compound; case; method; remark; result
CH3CH(CH3)OH* → CH3CH(CH2)OH* + H* step on an Rh(111) slab with 2.5 Me-amd per nm² already adsorbed; 1.57 nm² cell, Me-amd: N,N'-dimethylacetamidinate; harmonic transition-state theory on optB88-vdW//rev-vdW-DF2; "the same calculation in rev-vdW-DF2 missed its lab check on clean surfaces' barriers; may be too fast, as any rise to the separated fragments isn't counted"; "log10 of the forward rate coefficient in s⁻¹ at 200 °C 4.0; log10 of the forward rate coefficient in s⁻¹ at 300 °C 5.4; log10 of the forward rate coefficient in s⁻¹ at 400 °C 6.4"
CH3OH* → CH2OH* + H* on Ir(111) at a MeCp precoverage of 1.9 nm⁻²; slab area 1.61 × 10⁻¹⁴ cm² per cell; harmonic transition-state theory on r2SCAN+rVV10//rev-vdW-DF2; the same calculation in rev-vdW-DF2 missed its lab check on clean surfaces' barriers; "log10 of the forward rate coefficient in s⁻¹ at 200 °C 5.5; log10 of the forward rate coefficient in s⁻¹ at 300 °C 6.5; log10 of the forward rate coefficient in s⁻¹ at 400 °C 7.3; base-10 logarithm of the per-site reverse rate constant in s⁻¹ at 300 °C and unit coverages 5.0"